HSE06 predicts that V_O defect in the interface region of a-ZrO₂ on a-Al₂O₃ (1.9 Å into the amorphous Al2O3 from interface 1, at a site bonded to 3 Al) (remark: one site in one model; shallow levels aren't counted; includes a wider rearrangement of the stack; a lower structure may be missing) has a stable charge state at the a-ZrO₂ VBM of 2 e and a thermodynamically stable charge state for EF at the a-ZrO₂ CBM of 0.00 e.